crystal & space group & method & result \\
\hline
Tl3MoF7 & Cm & DFT-HSE06 & largest sphere-integrated Mo moment magnitude 1.16 μ_B \\
AcMn2SnO6 & P1 & DFT-HSE06 & largest sphere-integrated Mn moment magnitude 4.11 μ_B \\